First-principles data

We ran DFT-r2SCAN on YFeCo4 (P-6m2) and found that its cell volume per atom is 14 Å³ per atom.
We ran r²SCAN+U on CoO12Re2Sr4 (R-3m) and found that its cell volume per atom is 13 Å³ per atom.